DFT results

Task: estimate the RPBE at r2SCAN's lattice result for C incorporated on the Si sublattice paired with C incorporated on the Si sublattice (CSi–CSi) in low quartz (SiO2) (charge +1, C1 symmetry, local vibrational mode: the 3rd highest of 5) (remark: its lab check passed, but had no case like this).
Answer: harmonic frequency 1446 cm⁻¹

Q: What does rev-vdW-DF2 give for the band of the O-H stretch of OH bonded to two Zr (the higher in wavenumber of 2 such; one mode per cell) at the reacting site after the step O-H* + MoO2Cl2 → O-MoO2Cl* + HCl on hydroxylated monoclinic ZrO2(-111) (bridging OH density 4.5 nm⁻²) (A_cell = 1.3 nm²) (remark: such values missed their lab check in r2SCAN+rVV10; the product may have lower forms)?
A: The harmonic vibrational frequency is 3703 cm⁻¹.

Q: What does ωB97X-D3(BJ) give for gaseous Co(NH2)⁺ (quartet, cation of: amidocobalt)?
A: The vibrational wavenumber in the harmonic approximation (mode 1 out of 6, lowest first) is 600 cm⁻¹, the vibrational wavenumber in the harmonic approximation (mode 2 out of 6, lowest first) is 666 cm⁻¹, the vibrational wavenumber in the harmonic approximation (mode 3 out of 6, lowest first) is 669 cm⁻¹, the vibrational wavenumber in the harmonic approximation (mode 4 out of 6, lowest first) is 1582 cm⁻¹, the vibrational wavenumber in the harmonic approximation (mode 5 out of 6, lowest first) is 3521 cm⁻¹ and the vibrational wavenumber in the harmonic approximation (mode 6 out of 6, lowest first) is 3611 cm⁻¹.

Task: estimate the ωB97X-D3(BJ) result for gaseous In(O)H⁻ (doublet, anion of: hydridooxoindium).
Answer: vibrational wavenumber in the harmonic approximation (mode 1 out of 3, lowest first) 394 cm⁻¹, vibrational wavenumber in the harmonic approximation (mode 2 out of 3, lowest first) 666 cm⁻¹ and vibrational wavenumber in the harmonic approximation (mode 3 out of 3, lowest first) 1349 cm⁻¹

Task: estimate the RPBE at r2SCAN's lattice result for a N substitutional paired with an O interstitial defect (N_Si–O_i) in Si (charge -1, C1 symmetry, local vibrational mode: the 3rd highest of 4).
Answer: harmonic wavenumber for a supercell of 64 lattice sites with single-k-point sampling 675 cm⁻¹

Task: estimate the ωB97X-D3(BJ) result for gaseous GeF3⁻ (singlet, anion of: trifluorogermyl radical).
Answer: vibrational wavenumber in the harmonic approximation (mode 1 out of 6, lowest first) 213 cm⁻¹, vibrational wavenumber in the harmonic approximation (mode 2 out of 6, lowest first) 216 cm⁻¹, vibrational wavenumber in the harmonic approximation (mode 3 out of 6, lowest first) 283 cm⁻¹, vibrational wavenumber in the harmonic approximation (mode 4 out of 6, lowest first) 539 cm⁻¹, vibrational wavenumber in the harmonic approximation (mode 5 out of 6, lowest first) 540 cm⁻¹ and vibrational wavenumber in the harmonic approximation (mode 6 out of 6, lowest first) 588 cm⁻¹

Q: What does r²SCAN give for N incorporated on the Se sublattice paired with a H interstitial defect (N_Se–H_i) in ZnSe (charge 0, C3v symmetry, local vibrational mode: the 4th highest of 4)?
A: The harmonic frequency is 392 cm⁻¹, the harmonic vibrational frequency of the deuterated defect (H → D) is 382 cm⁻¹ and the harmonic vibrational frequency with the defect's ¹⁴N replaced by ¹⁵N is 381 cm⁻¹.

Task: estimate the HSE06 at r2SCAN's lattice result for a H interstitial defect paired with the O self-interstitial (H_i–O_i) in HfZrO4 (Pc) (polar orthorhombic phase, Hf and Zr in alternate (001) planes, charge -1, at a 3-fold site of O, C1 symmetry, local vibrational mode: the highest of 3 found about its light atoms, mainly a stretch of O-H) (remark: further local modes may be missing; rough, as the stretch pulls hard on its neighbours).
Answer: harmonic frequency 3400 cm⁻¹

Task: estimate the r²SCAN result for C incorporated on the O sublattice paired with Mg incorporated on the Hf sublattice (CO–MgHf) in monoclinic HfO2 (P2_1/c) (charge +2, at a 3-fold site of O, C1 symmetry, local vibrational mode: the highest of 3, mainly a stretch of O-C) (remark: its lab check passed, but had no case like this).
Answer: harmonic frequency 1283 cm⁻¹, harmonic LVM frequency (defect carbon as ¹³C instead of ¹²C) 1253 cm⁻¹ and ω_harm (¹⁶O→¹⁸O, one O at 1.31 Å from defect C) 1260 cm⁻¹

Q: What does r²SCAN give for F incorporated on the O sublattice paired with antisite Si on the Hf sublattice (FO–SiHf) in HfSiO4 (I4_1/amd) (charge -1, C1 symmetry, local vibrational mode: the only one, mainly a stretch of Si-F, in a phonon gap) (remark: its lab check passed, but had no case like this)?
A: The harmonic frequency is 831 cm⁻¹ and the harmonic LVM frequency ω with one ³⁰Si instead of ²⁸Si at a distance of 1.61 Å from the defect F atom is 821 cm⁻¹.

Q: What does GGA-PBEsol give for the band of the wag of SH2 bonded to Zn (the lower in wavenumber of 2 such; 3 modes per cell) on zinc-blende ZnS(110) with 1 ML of H2S (one per surface Zn), one-third dissociated into SH and H (A_cell = 1.2 nm²)?
A: The intensity-weighted mean harmonic frequency is 527 cm⁻¹.

Task: estimate the HSE06 at r2SCAN's lattice result for a C interstitial defect (C_i) in AlN (charge 0, Cs symmetry, local vibrational mode: the only one, mainly a stretch of N-C) (remark: the ground state's spin is unsure).
Answer: harmonic frequency 1584 cm⁻¹

Task: estimate the GGA-PBEsol result for the band of the rock of CH3 bonded to N (the 2nd highest in wavenumber of 3 such; 3 modes per cell) at the reacting site after the step O-H* + Hf(NMe2)4 → O-Hf(NMe2)3* + HNMe2 on (OH + H)/Ge(100)-(2×1) with one pair on every dimer and all pairs oriented alike along the row (A_cell = 1.3 nm²) (remark: the product may have lower forms).
Answer: intensity-weighted mean harmonic frequency 1105 cm⁻¹

Task: estimate the ωB97X-D3(BJ) result for gaseous AlCl2Br (name: bromodichloroaluminium).
Answer: vibrational wavenumber in the harmonic approximation (mode 1 out of 6, lowest first) 120 cm⁻¹, vibrational wavenumber in the harmonic approximation (mode 2 out of 6, lowest first) 133 cm⁻¹, vibrational wavenumber in the harmonic approximation (mode 3 out of 6, lowest first) 196 cm⁻¹, vibrational wavenumber in the harmonic approximation (mode 4 out of 6, lowest first) 333 cm⁻¹, vibrational wavenumber in the harmonic approximation (mode 5 out of 6, lowest first) 578 cm⁻¹ and vibrational wavenumber in the harmonic approximation (mode 6 out of 6, lowest first) 634 cm⁻¹

Q: What does rev-vdW-DF2 give for the band of the C-H stretch of CH3 bonded to N (the 2nd highest in wavenumber of 3 such; 3 modes per cell) at the reacting site after the step N-H* + SiMe2(NMe2)2 → N-SiMe(NMe2)2* + CH4 on β-Si3N4(0001) with 6.0 NH2 and 6.0 NH per nm² (1.5 nm² cell) (remark: such values missed their lab check in r2SCAN+rVV10; the product may have lower forms)?
A: The intensity-weighted mean harmonic frequency is 2884 cm⁻¹.

Task: estimate the r²SCAN result for interstitial N in C (Fd-3m) (charge +1, C2 but nearly C2v symmetry, local vibrational mode: the highest of 3, mainly a stretch of C-N).
Answer: harmonic frequency 1883 cm⁻¹, harmonic vibrational frequency with the defect's ¹⁴N replaced by ¹⁵N 1852 cm⁻¹ and wavenumber ν̃ in the harmonic approximation (C-13 rather than C-12 at a site 1.25 Å away from the defect's N) 1847 cm⁻¹